Simulation summary

When alpha-silver orthovanadate (-2.25% biaxial strain in (001), no Poisson relaxation) is calculated with DFT-r2SCAN, the avg. NN distance rNN is 1.901 Å, the shortest Ag nearest-neighbour distance is 2.144 Å and the maximum first-shell bond length around silver is 2.344 Å.

When ordered Hg0.5Cd0.5S0.5Te0.5 [R3m] (at the lattice parameters of HgZnSTe) is calculated with DFT-PBEsol, the avg. NN distance rNN is 2.524 Å and the Cd-site bond length averaged over the 4 nearest neighbours is 2.552 Å.

We ran DFT-PBE on ordered Zr0.25Ti0.75O2 [P-4m2] (+2.4% biaxial strain in (001), no Poisson relaxation) and found that its avg. NN distance rNN is 1.998 Å, its shortest Zr nearest-neighbour distance is 2.067 Å and its maximum first-shell bond length around zirconium is 2.207 Å.

We ran DFT-PBEsol on WZrGeSi3 [Amm2] (at the lattice parameters of TaWGeSi3) and found that its avg. NN distance rNN is 2.655 Å and its Zr-site bond length averaged over the 10 nearest neighbours is 2.675 Å.

We ran DFT-PBEsol on a 2D sheet of GeSc2Te4 and found that its avg. NN distance rNN is 2.828 Å, its geometric thickness (center to center of the outermost atoms) is 10.69 Å, its a-axis lattice constant is 4.030 Å and its Sc-site bond length averaged over the 6 nearest neighbours is 2.902 Å.

We ran DFT (LDA) on Mo3W2Nb [C2/m] (+1.6% biaxial strain in (001), no Poisson relaxation) and found that its avg. NN distance rNN is 2.724 Å, its shortest Mo nearest-neighbour distance is 2.699 Å and its maximum first-shell bond length around molybdenum is 2.765 Å.

We ran DFT-PBE on Pb2ZrSnO6 [I4mm] (+1% biaxial strain in the (001) plane, other dimensions held) and found that its avg. NN distance rNN is 2.173 Å, its shortest Pb nearest-neighbour distance is 2.607 Å and its maximum first-shell bond length around lead is 2.607 Å.

We ran DFT-PBE on PbPdSr4 [Pmn21] (uniaxially strained by -3.6% along [010], zero transverse strain) and found that its avg. NN distance rNN is 3.213 Å, its shortest Pb nearest-neighbour distance is 3.370 Å and its maximum first-shell bond length around lead is 3.851 Å.